Computed values

TiSn₂SSe₅ (space group No. 156) by r2SCAN+rVV10 → formation energy -0.73 eV/atom
CdSn₃O₄ (space group No. 38) by vdW-DF2 → formation energy -1.41 eV/atom
Al₆N₂P₃As (space group No. 156) by WC → formation energy -0.56 eV/atom
SrCaPd₂Zn (space group No. 44) by AM05 → formation energy -0.58 eV/atom
Sc₂YN₃ (space group No. 63) by DFT-r2SCAN → formation energy -2.05 eV/atom
ScY₂LuO₆ (space group No. 156) by DFT-r2SCAN → formation energy -3.78 eV/atom
MgAlGaO4 (space group Imma) by DFT-PBEsol → formation energy -2.63 eV/atom
K₂TaNbO₆ (space group No. 44) by RPA@r2SCAN → formation energy -2.79 eV/atom
LiIn2SbTe2 (space group I-4m2) by LAK → formation energy -0.63 eV/atom
Hg₄ZnSe₄Te (space group No. 44) by DFT-PBEsol → formation energy -0.25 eV/atom
Nb6Mo3W (space group Amm2) by PET-OMAD-S (machine-learned potential) → formation energy -0.09 eV/atom
stannite Zn₂CuInS₄ by r2SCAN-L → formation energy -0.78 eV/atom